DFT results

At the LAK on r²SCAN geometries level, an O atom (neighbours Ga at 1.84 Å (which has 4 O), Ga at 1.87 Å (4 O), Ga at 1.88 Å (4 O); 2.75 Å from the defect) at interstitial H (charge -1; as H on metal; nearest metals Ga at 1.8 Å, Zn at 1.9 Å, In at 2.0 Å, Ga at 3.3 Å and Zn at 3.7 Å) in amorphous InGaZnO_x (In/Ga/Zn molar ratio 2/2/1) (remark: such values missed their lab check; a learned potential made the glass; usually not the lowest form at this charge) shows a ¹⁷O C_Q of 5.00 MHz and a η (EFG) of 0.10.
According to ωB97M-V without VV10//ωB97X-D3(BJ), gaseous SbI (name: antimony monoiodide) (remark: not checked against measurements) has a mean static electronic polarizability volume α′ of 11.8 Å^3.
At the HSE06 ΔSCF level, a Hf atom (bonded to 5 O at 1.94 to 2.24 Å and 1 Si at 2.86 Å; 2.0 Å from the defect's centre; 1.2 Å into the amorphous HfO2 from the interface) at an O vacancy (charge 0; 0.3 Å into the amorphous HfO2 from the interface) in a stack of bilayer of a-HfO2 on top of a-SiO2 (remark: atoms' shifts narrowly missed their lab check; one small model of the interface; the frozen core made Hf's shifts 21% too large in test molecules) shows a ΔBE(Hf 4f) vs. the interior mean of defect-free amorphous HfO2 of -0.35 eV.
According to optB88-vdW//r²SCAN+rVV10, the reaction Hacac → acac* + H* (by O-H scission; Hacac = acetylacetone (enol)) on non-crystalline HfO2 with 6.7 surface OH groups per square nanometer (supercell area of 1.19 nm²) (remark: not checked against measurements; one patch of a glass that a learned potential made) has an energy of the adsorbed products relative to the separated reactants of -1.29 eV.
At the r2SCAN level, a Zn atom (neighbours O at 1.94, 1.95 and 2.14 Å; H at 1.67 Å; nearest metal Ga at 3.02 Å; 1.67 Å from the defect) at an O vacancy holding one H (charge +1; as H on metal; the missing O was bonded to 1 In, 1 Ga and 2 Zn; nearest metals Ga at 1.8 Å, Zn at 1.9 Å, In at 2.4 Å, Zn at 2.6 Å and Ga at 3.6 Å) in amorphous InGaZnO_x (In/Ga/Zn molar ratio 1/3/2) (remark: such values missed their lab check; a learned potential made the glass) shows a ⁶⁷Zn quadrupolar coupling constant C_Q of -17.9 MHz and a η (EFG) of 0.88.
According to optB88-vdW//rev-vdW-DF2, the reaction Al(CH3)3* → Al(CH3)2* + CH3* on Al/Ni-terminated NiAl(110) precovered with 3.7 (Cp) per nm² (A = 1.64 nm²) (remark: the same calculation in rev-vdW-DF2 missed its lab check on clean surfaces' barriers; the barrier may be too high, as the path starts above the reactants' lowest state; the saddle has no imaginary mode on a rigid slab; the saddle is mainly another motion than the bond's breaking; it binds differently on the clean surface; the clean surface's cell may differ in width) has a ΔΔE_TS (covered − clean, each vs. gas phase) of 1.09 eV.
At the PBEsol on rescaled r²SCAN geometries level, a free-standing (0001) slab, 0.64 nm thick, of ruthenium [P6_3/mmc] (at 300 K, for charge transport in the [11-20] direction in a slab of 3 atomic planes) (remark: not checked against measurements) shows a G_ball/W (ΔE_F = -0.2 eV) of 12.0 G₀/nm, a G_ball/W (ΔE_F = -0.1 eV) of 12.9 G₀/nm, a G_ball/W (ΔE_F = +0.1 eV) of 13.7 G₀/nm and a G_ball/W (ΔE_F = +0.2 eV) of 14.1 G₀/nm.
At the ωB97M-V//ωB97X-D3(BJ) level, the gas-phase dissociative electron attachment e⁻ + SiF3(NH2) → SiF3⁻ + NH2 (remark: not checked against measurements) shows a minimum energy thermochemically required for the reaction at 0 K of 2.61 eV.
According to r2SCAN, a Ga atom (bonded to 4 O; to 5 O without the defect; 3.68 Å from the defect) at interstitial H (charge -1; as a hydroxyl; nearest metals Ga at 2.0 Å, Ga at 2.5 Å, Ga at 2.5 Å, Ga at 3.1 Å and Ga at 3.7 Å) in amorphous Ga2O3 (remark: such values missed their lab check; a learned potential made the glass; metals trap two of the electrons, and in HSE06 such forms are almost never as stable as charge +1) has a C_Q (e²qQ/h) of ⁷¹Ga of 19.1 MHz and a η (EFG) of 0.34.
According to optB88-vdW//rev-vdW-DF2, the reaction HCl* + O* → OH* + Cl* on Al-terminated Al3Ti(110) (remark: not checked against measurements) has a reaction energy with each species adsorbed separately of -0.55 eV.
At the PBE0-D3(BJ)/SMD//B3LYP-D4 with no outer waters level, the reaction of [HfF4(OH)2]²⁻ with HF in water to give [HfF5(OH)]²⁻ and H2O (remark: not checked against measurements, and ωB97M-V/SMD's mean absolute error on binding constants is 8.1 log units) shows a logarithmic equilibrium constant log K at 25 °C of 11.6.
At the PBE0-D3(BJ)/SMD//B3LYP-D4 level, the Ge–O bond-breaking reaction in aqueous HF2⁻ etching of SiGe oxide, modeled by the Ge(OH)3-OSiH3 cluster (explicit solvation by 3 further H2O, 1 mol dm⁻³ etchant, by an associative mechanism) (remark: this method missed its lab check) shows a ΔG_RC relative to isolated reactants (T = 25 °C) of 7.2 kJ/mol, a Gibbs energy of activation Δ‡G for TS1 measured from the isolated reactants (formation of the Ge-F bond, 25 °C) of 28.9 kJ/mol, a G_rel of the intermediate (adduct, 25 °C, separated reactants as reference) of 10.0 kJ/mol, a free energy of the second transition state (Ge–O bond breaking and hydrogen transfer) with respect to the isolated reactants at 25 °C of 36.7 kJ/mol and a free energy of the product complex with respect to the isolated reactants at 25 °C of -3.2 kJ/mol.